DFT results

We ran HISS on V_N near the Si3N4/Si(111) interface (3.2 Å into the amorphous Si3N4 from interface 1, at a site bonded to 3 Si) (remark: one site in one model; shallow levels aren't counted) and found that its charge state of lowest formation energy with EF at the silicon valence band edge is 1 e and its most stable charge state for a Fermi level at the Si conduction-band edge is -1 e.

When an α-In2Se3-type monolayer of Ga2S2Se (S-Ga-Se-Ga-S from the bottom) (relaxed from a polar start, fourfold metal below and sixfold above) is calculated with DFT-LDA (remark: not checked against measurements), the cell parameter a is 3.603 Å, the thickness measured from the bottom atomic plane to the top atomic plane is 6.07 Å, the middle anion height relative to the mean metal height, up positive is 0.350 Å, the OOP 2D polarization (positive when pointing up) is -11.93 pC/m and the vacuum-to-vacuum electrostatic potential step (top minus bottom) is -1.347 V.

When one impact of a neutral 25 eV Ne atom on initially clean buckled-dimer Si(100)-p(2×2) with 13.5 F atoms added per nm² (incident along the normal, aimed at a point 0.1 Å from the highest Si atom, on a line that passes 1.30 Å from F 0.8 Å above the top and 1.50 Å from F 0.6 Å above the top, slab at 0 K, at the moment of the greatest force on the projectile) is calculated with r²SCAN+rVV10 on r²SCAN geometries (remark: not checked against measurements; one trajectory, not a mean), the potential energy V (zero for the slab at rest with the projectile far away) is 15.22 eV.

We ran PBEsol on r²SCAN+rVV10 geometries on a w-Al0.67Sc0.33N(0001) capacitor (Mo(110) electrodes, shorted, V = 0) (8 cation planes thick, ordered alloy with zigzag chains of the rarer cation, bcc Mo strained to fit the film, single domain, with 1/3 O added for each outermost cation at its top interface, polarized away from the top interface) (remark: not checked against measurements; an interface reacted; includes any change in the interface's reconstruction) and found that its uncorrected ΔEox (stoichiometric → oxidised interface, vs. O2 at 0 K) is -3.23 eV per O added.

When a bilayer of WSiGeN4 (N-Si-N-W-N-Ge-N from the bottom) on WSi2N4 in AbBcBbA CbBaBbC stacking (sites lettered from the bottom, anions in capitals, strained to a common lattice) is calculated with HSE06 on r²SCAN+rVV10 geometries (remark: not checked against measurements), the theoretical energy gap is 2.44 eV.

When a Mn_Ti center in anatase TiO2 (space group I41/amd, no. 141) (net spin 4 μB at charge -1 and 5 μB at charge -2) is calculated with DD-r²SCAN, the E(-/2-) - E_VBM is 3.26 eV and the E_CBM - E(-/2-) is 0.71 eV.

When a C atom (in C5H5; bonded to 2 H and 2 C) of reacted MgCp2 (turned into C10H10ClMg (with Cl from the slab, on Cl and Si)) on chlorine-passivated Si0.5Ge0.5(100)-2×1 surface (one Cl on each dimer atom) (coverage 0.82 per nm²) is calculated with HSE06 ΔSCF on r²SCAN+rVV10 geometries (remark: its lab check passed, but had no case like this; one random arrangement of the alloy; other products may be lower), the C 1s binding energy (referenced to the vacuum level of the adsorbate-free surface, calibrated to one measured line) is 290.34 eV.

When isolated Co adatom on an unsupported 1T-HfS2 monolayer is calculated with HSE (remark: a shallow level, mostly set by the cell's size; depends on the cell's size; such values missed their lab check), the E(+/0) - E_VBM is 1.89 eV, the E_CBM - E(+/0) is 0.29 eV and the (+1/0) charge transition level relative to the vacuum level is -5.17 eV.